Within transition-state theory on r²SCAN+rVV10, the reaction OH* + benzotriazole → C6H4N3* + H2O on methylated amorphous SiO₂ with 2.8 × 10¹⁴ Si-CH₃/cm² and 1.4 × 10¹⁴ OH/cm² (SiOCH model) (1.45 nm² cell, gas at 10 Pa) (remark: this method missed its lab check on sticking probabilities; one patch of a glass that a learned potential made; the slab may have a lower form) is found to have an Arrhenius activation energy at 250 °C, relative to the adsorbed state of 1.32 eV, a log10 of the attempt frequency for reaction from the adsorbed state in s⁻¹ at 250 °C of 11.6, a log10 of the rate constant from the adsorbed state in s⁻¹ at 250 °C of -1.1, a base-10 logarithm of the reverse rate coefficient in s⁻¹ at 250 °C of 7.1 and a log10 of the reactive sticking probability at 250 °C of -10.7.